{"compound": "Mn2Fe2BSb2", "space_group": "I4/m", "method": "r2SCAN", "net moment [μB per atom]": 1.52}
{"compound": "AgZn6AlTe2S6", "space_group": "Cm", "method": "r2SCAN", "net moment [μB per atom]": 0.00}
{"compound": "HfZr2N3", "space_group": "I4/mmm", "method": "r2SCAN+rVV10", "net moment [μB per atom]": 0.00}
{"compound": "Hf2SnO5", "space_group": "C2/c", "method": "HSE06", "net moment [μB per atom]": 0.00}
{"compound": "CaPm31N31S", "space_group": "P1", "method": "HSEsol", "remark": "4f moments left out", "net moment [μB per atom]": 0.00}
{"compound": "K3YRh2Te6", "space_group": "C2/m", "method": "r2SCAN+rVV10", "net moment [μB per atom]": 0.00}
{"compound": "TaNiPd", "space_group": "P4/nmm", "method": "r2SCAN", "net moment [μB per atom]": 0.00}
{"compound": "MgWO4", "space_group": "P-43m", "method": "HSE06", "net moment [μB per atom]": 0.00}
{"compound": "TiSi2O6", "space_group": "C2/c", "method": "r2SCANh", "net moment [μB per atom]": 0.00}
{"compound": "CuCo2RhTe6", "space_group": "P-31m", "method": "r2SCAN+rVV10", "net moment [μB per atom]": 0.00}
{"compound": "Ag2O", "space_group": "Fd-3m", "method": "r2SCAN", "net moment [μB per atom]": 0.00}
{"compound": "NaGeTaO5", "space_group": "C2/c", "method": "B3LYP", "net moment [μB per atom]": 0.00}
{"compound": "Ba2YF7", "space_group": "C2/c", "method": "r2SCAN", "net moment [μB per atom]": 0.00}
{"compound": "epsilon-TiO", "method": "PBEsol", "net moment [μB per atom]": 0.00}
{"compound": "Ba4RuZn", "space_group": "R-3m", "method": "r2SCAN", "net moment [μB per atom]": 0.00}
{"compound": "Ni26Rh2Pt49Cd", "space_group": "P3", "method": "r2SCAN", "net moment [μB per atom]": 0.01}
{"compound": "Na2ThOs4Si2P2", "space_group": "I4/mmm", "method": "r2SCAN", "net moment [μB per atom]": 0.00}
{"compound": "Li7MgSi8O7N9", "space_group": "P1", "method": "r2SCAN+rVV10", "net moment [μB per atom]": 0.00}
{"compound": "PtSbAs", "space_group": "P2_13", "method": "r2SCAN+rVV10", "net moment [μB per atom]": 0.00}
{"compound": "BaZn7Sc16O32", "space_group": "P-43m", "method": "r2SCANh", "net moment [μB per atom]": 0.00}
{"compound": "HfPt2CdAs2", "space_group": "I-42d", "method": "r2SCAN", "net moment [μB per atom]": 0.00}
{"compound": "SmPaO4", "space_group": "Fd-3m", "method": "r2SCAN", "remark": "4f moments left out", "net moment [μB per atom]": 0.00}
{"compound": "chalcopyrite Ga0.5Al0.5P", "method": "r2SCAN+rVV10", "net moment [μB per atom]": 0.00}
{"compound": "Pd2AsP2Se", "space_group": "P21212", "method": "r2SCAN", "net moment [μB per atom]": 0.00}